First-principles data

Crystal & Case & Theory & Remark & Shortest bond from adsorbate As to surface Hf [Å] & Largest change in As-H bond length on adsorption [Å] \\
\hline
AsH$_3$ on the fluorinated (001) surface of monoclinic HfO$_2$ carrying 7.6 bridging F atoms per nm² & adsorbed as the whole molecule, 0.95 per square nanometre & r2SCAN+rVV10 & one of several forms of this termination; the surface is metastable, as it has a lower form & 2.94 & -0.015 \\